Computed values

According to DFT-r2SCAN, palladium at the hafnium position in baddeleyite-type HfO2 (total magnetic moment 0 μB for q = -2 and 1 μB for q = -3) (remark: such barriers missed their lab check, and real ones can be far lower) has a classical capture barrier from the configuration-coordinate curves (electron capture at charge -2) of 0.01 eV and a Marcus capture barrier (electron capture at charge -2) of 0.01 eV.
At the DD-r²SCAN level, antimony at the silicon position in β-Si3N4 (total magnetic moment 0 μB for q = -1 and 1 μB for q = -2) (remark: it has rearranged away from the named sites; such barriers missed their lab check, and real ones can be far lower) shows a classical capture barrier from the configuration-coordinate curves (electron capture at charge -1) of 0.02 eV and a Marcus capture barrier (electron capture at charge -1) of 0.01 eV.
At the DFT-r2SCAN level, the aluminum-vacancy pair (Al_Ga–V_O) in InGaZnO4 (P2/m, no. 10) (cation-ordered structure, O site coordinated by 2 Ga + 2 Zn, average distance 1.99 Å, total magnetic moment 1 μB for q = +1 and 0 μB for q = 0, metastable configuration for q = +1) (remark: one charge is never the lowest (negative U); the pair isn't bound at some charges; such barriers missed their lab check, and real ones can be far lower) shows a classical capture barrier from the configuration-coordinate curves (electron capture at charge +1) of 0.05 eV, a Marcus capture barrier (electron capture at charge +1) of 0.05 eV and a Marcus capture barrier (hole capture at charge 0) of 0.01 eV.
According to DFT-r2SCAN, the rhodium interstitial in wurtzite GaN (P63mc, no. 186) (total magnetic moment 2 μB for q = +1 and 1 μB for q = 0) (remark: the carrier changes its orbital on the way; one vibration describes it poorly; from an extrapolated curve; such barriers missed their lab check, and real ones can be far lower) has a classical capture barrier from the configuration-coordinate curves (electron capture at charge +1) of 0.41 eV and a classical capture barrier from the configuration-coordinate curves (hole capture at charge 0) of 0.39 eV.
At the HISS level, a silicon monovacancy in α-quartz SiO2 (spin magnetic moments of 1 and 0 μB in charge states -1 and -2, respectively, metastable in charge state -1) (remark: one charge is never the lowest (negative U); from an extrapolated curve; such barriers missed their lab check, and real ones can be far lower) shows a classical capture barrier from the configuration-coordinate curves (hole capture at charge -2) of 2.13 eV.
According to DFT-r2SCAN, the rhodium interstitial in 4H-SiC (spin magnetic moments of 2 and 1 μB in charge states +1 and 0, respectively, metastable in charge state +1) (remark: a lower electronic state was found; the carrier changes its orbital on the way; from an extrapolated curve; such barriers missed their lab check, and real ones can be far lower) has a classical capture barrier from the configuration-coordinate curves (hole capture at charge 0) of 0.00 eV.
At the DFT-r2SCAN level, As on O's site in β-Ga2O3 (C2/m) (on the O site with 3 Ga neighbours at a mean 1.91 Å, net spin 1 μB at charge 0 and 0 μB at charge -1) (remark: one charge is never the lowest (negative U); the host also self-traps holes; from an extrapolated curve; such barriers missed their lab check, and real ones can be far lower) shows a classical capture barrier from the configuration-coordinate curves (hole capture at charge -1) of 0.44 eV.
At the DFT-r2SCAN level, interstitial Fe in diamond cubic Si (Fd-3m) (net spin 3 μB at charge +1 and 2 μB at charge 0) (remark: this level is far from its measurements; from an extrapolated curve; such barriers missed their lab check, and real ones can be far lower) shows a classical capture barrier from the configuration-coordinate curves (electron capture at charge +1) of 1.20 eV and a classical capture barrier from the configuration-coordinate curves (hole capture at charge 0) of 0.01 eV.